Simulation summary

## Ge₂Si₃C₃ (Pm), gallium atom occupying a germanium lattice site (site 2 of 2), site fraction 1/8
r2SCAN results
substitution energy: -1.4 eV

## V₄Mo₃ (R-3m), manganese atom occupying a vanadium lattice site (site 1 of 2), site fraction 1/16
TM results
remark: doubtful: it includes the strain energy of another functional's geometry
substitution energy: -0.1 eV

## InGaSb₂ (C222), silicon atom occupying an indium lattice site, site fraction 1/8
vdW-DF-cx results
remark: doubtful: it includes the strain energy of another functional's geometry
substitution energy: 0.9 eV

## Ca₂Mg₃La (P4/mmm), strontium atom occupying a lanthanum lattice site, site fraction 1/4
PBEsol results
substitution energy: 0.2 eV

## Ca₂MnI₆, tellurium atom occupying an iodine lattice site in a sheet, site fraction 1/24
MACE-MPA-0 (machine-learned potential) results
substitution energy: 1.3 eV

## keithconnite (Pd₂₀Te₇), sulfur atom occupying a tellurium lattice site (12-fold site), site fraction 1/14
HSE06 results
remark: doubtful: it includes the strain energy of another functional's geometry
substitution energy: 1.7 eV

## MgV₄O₁₀ (Amm2), tungsten atom occupying a vanadium lattice site (9-fold site), site fraction 1/12
r2SCAN results
remark: doubtful
substitution energy: 1.6 eV

## BaCuSn (P-6m2), cobalt atom occupying a copper lattice site, site fraction 1/8
MACE-MPA-0 (machine-learned potential) results
substitution energy: 0.6 eV

## CaCu₃S₃ (R-3), scandium atom occupying a calcium lattice site, site fraction 1/8
SevenNet-l3i5 (machine-learned potential) results
substitution energy: -0.4 eV

## hexagonal GaTe (P63/mmc), Au substituting for Te, 1 in 16
r²SCAN+rVV10 results
remark: doubtful: it includes the strain energy of another functional's geometry
substitution energy: 1.9 eV

## triclinic NbS₃, titanium atom occupying a niobium lattice site (site 2 of 2), site fraction 1/8
SOGGA results
remark: doubtful: it includes the strain energy of another functional's geometry
substitution energy: -0.6 eV

## CaGa4O7 (C2/c), Ta substituting for Ca, 1 in 4
r2SCAN results
substitution energy: 6.2 eV

## SrMg₂H₆ (P-31m), gold atom occupying a magnesium lattice site, site fraction 1/6
HSE06 results
substitution energy: 2.4 eV

## AlB2-type ZrB₂ (P6/mmm), gallium atom occupying a zirconium lattice site, site fraction 1/8
MS1 results
substitution energy: 5.0 eV

## Pb₅Sn₂Se₂Te₅ (Cm), lithium atom occupying a lead lattice site (site 2 of 5), site fraction 1/15
HSE06 results
remark: doubtful: it includes the strain energy of another functional's geometry
substitution energy: -0.4 eV

## MnAl (P4/mmm), indium atom occupying an aluminum lattice site, site fraction 1/16
BEEF-vdW results
remark: doubtful: it includes the strain energy of another functional's geometry
substitution energy: 1.6 eV

## Ca₆Ge₂O (P2₁/c), fluorine atom occupying an oxygen lattice site, site fraction 1/4
PBEsol results
substitution energy: 1.0 eV

## SrMg₅ (P6/mmm), calcium atom occupying a strontium lattice site, site fraction 1/12
HSE06 results
substitution energy: 0.2 eV

## La2Au4AgGa3 (C222), Li substituting for Au (site 2 of 3), 1 in 12
PBEsol results
substitution energy: 0.3 eV

## PbTiO3 (C2/c), Ge substituting for Pb (site 2 of 2), 1 in 8
PET-OMAD-S (machine-learned potential) results
substitution energy: 0.1 eV

## o-HfO₂ (Pca2₁), calcium atom occupying a hafnium lattice site, site fraction 1/8
PET-OMat-S (machine-learned potential) results
substitution energy: 6.2 eV

## Hf₂Pt₉Zn (P4/mmm), palladium atom occupying a platinum lattice site (site 2 of 4), site fraction 1/18
HSE06 results
substitution energy: 0.2 eV

## MgHgSi₂P₄ (I-4), silver atom occupying a mercury lattice site, site fraction 1/5
PBEsol results
substitution energy: 0.6 eV

## ZrNb₃C₃ (R3m), hafnium atom occupying a zirconium lattice site, site fraction 1/4
MACE-MPA-0 (machine-learned potential) results
substitution energy: -0.1 eV

## A15 Mo₃Al (Pm-3n), rhenium atom occupying a molybdenum lattice site, site fraction 1/24
SevenNet-l3i5 (machine-learned potential) results
substitution energy: 0.1 eV

## SnGe₂Si₇ (Imm2), cobalt atom occupying a silicon lattice site (site 4 of 7), site fraction 1/35
HSE06 results
remark: doubtful: it includes the strain energy of another functional's geometry
substitution energy: 2.2 eV

## InP, sodium atom occupying an indium lattice site, site fraction 1/16
PBEsol results
substitution energy: 2.3 eV

## Rh₃Sn (I4/mmm), gallium atom occupying a tin lattice site, site fraction 1/8
PET-OMat-S (machine-learned potential) results
substitution energy: -0.2 eV

## FeIr₄ (C2/m), aluminum atom occupying an iron lattice site, site fraction 1/6
r2SCAN results
substitution energy: -1.2 eV

## Y₄RuIr (C2/c), tantalum atom occupying an yttrium lattice site (12-fold site), site fraction 1/16
SCAN+rVV10 results
remark: doubtful: it includes the strain energy of another functional's geometry
substitution energy: 1.2 eV

## Mg₃Y₃Ir₂Zn (P31m), tantalum atom occupying an yttrium lattice site, site fraction 1/9
PBEsol results
substitution energy: 1.6 eV

## MgCdHg2Se4 (I-42m), Zn substituting for Cd, 1 in 4
PET-OMat-S (machine-learned potential) results
substitution energy: -0.1 eV